formula & symmetry & system & functional & remark & result \\
\hline
LaLuFe$_{2}$O$_{6}$ (lanthanum lutetium iron oxide) & R32 & - & HSE12s & - & largest atomic spin magnetic moment 4.284 μB \\
ordered CdS$_{0.25}$Se$_{0.75}$ & Pm & -0.8% biaxial strain in the (001) plane & GW (G0W0 from HSE06) & - & computed electronic band gap 1.76 eV \\
Cr-Ir compound CrIr$_{2}$ & Fmmm & - & DFT-PBEsol & doubtful: it relaxed to a cell whose proportions differ from the given one's by over 8% & density of states N(E) averaged over approximately E$_{F}$ ± 0.4 eV 0.956 states/eV per atom; Hill-averaged shear modulus G$_{H}$ 204.1 GPa; VRH-averaged elastic modulus E 513.1 GPa; max. Γ phonon freq. (computed cell) 276.4 cm^-1; Hill-averaged Poisson ratio 0.257; longitudinal wave velocity of the polycrystalline aggregate 5.829 km s⁻¹ \\
AsNbO$_{4}$ & I4$_{1}$/a & - & hybrid DFT (HSE06) & - & computed electronic band gap 2.69 eV \\